orthorhombic magnesium germanium nitride (space group #33), temperature: 300, mass of: Ge, mass: 28.1 by Boltzmann equation in r²SCAN+rVV10, with Ge's mass set to 28.1 -> relative coherence contribution to the lattice thermal conductivity at 300 K (BTE, r2SCAN, one element's mass changed) 0.0 %, r2SCAN BTE 4ph share of heat-carrying phonon scattering at T = 300 K with mass substitution on one element 2 %, phonon mean free path at 50% cumulative lattice thermal conductivity at 300 K (BTE, r2SCAN, one element's mass changed) 226.2 nm
orthorhombic PtSiS (space group #29), temperature: 300, mass of: Si, mass: 72.6 by Boltzmann equation in r²SCAN, with Si's mass set to 72.6 -> relative coherence contribution to the lattice thermal conductivity at 300 K (BTE, r2SCAN, one element's mass changed) 0.0 %, r2SCAN BTE 4ph share of heat-carrying phonon scattering at T = 300 K with mass substitution on one element 3 %, phonon mean free path at 50% cumulative lattice thermal conductivity at 300 K (BTE, r2SCAN, one element's mass changed) 173.7 nm
β-platinum dioxide (space group #58), temperature: 300, mass of: O, mass: 32.0 by Boltzmann equation in r²SCAN, with O's mass set to 32 -> relative coherence contribution to the lattice thermal conductivity at 300 K (BTE, r2SCAN, one element's mass changed) 0.0 %, r2SCAN BTE 4ph share of heat-carrying phonon scattering at T = 300 K with mass substitution on one element 3 %, phonon mean free path at 50% cumulative lattice thermal conductivity at 300 K (BTE, r2SCAN, one element's mass changed) 89.8 nm
orthorhombic FrUTaO6 (space group #62), temperature: 300, mass of: Fr, mass: 133.0 by Boltzmann equation in r²SCAN, with Fr's mass set to 133 -> relative coherence contribution to the lattice thermal conductivity at 300 K (BTE, r2SCAN, one element's mass changed) 28 %, r2SCAN BTE 4ph share of heat-carrying phonon scattering at T = 300 K with mass substitution on one element 13 %, phonon mean free path at 50% cumulative lattice thermal conductivity at 300 K (BTE, r2SCAN, one element's mass changed) 6.0 nm
chalcopyrite BeSiAs2 (space group I-42d), temperature: 300, mass of: Be, mass: 65.4 by Boltzmann equation in r²SCAN, with Be's mass set to 65.4 -> relative coherence contribution to the lattice thermal conductivity at 300 K (BTE, r2SCAN, one element's mass changed) 0.0 %, r2SCAN BTE 4ph share of heat-carrying phonon scattering at T = 300 K with mass substitution on one element 7 %, phonon mean free path at 50% cumulative lattice thermal conductivity at 300 K (BTE, r2SCAN, one element's mass changed) 224.3 nm, lattice thermal conductivity along the a axis at 300 K from the Boltzmann transport equation in r2SCAN with the atomic mass of one element changed 45.30 W/(m·K), r2SCAN lattice thermal conductivity κ_lat in the b direction at 300 K from the Boltzmann transport equation with one element's mass altered 45.30 W/(m·K), lattice thermal conductivity along the c axis at 300 K (BTE, r2SCAN, one element's mass modified) 43.20 W/(m·K)